Q: What does PBE+D3 give for ordered Sn0.5Si0.5O2 (space group F-43m) (remark: doubtful)?
A: The direction-averaged hole mass m_h (harmonic mean) is 2.137 m_0.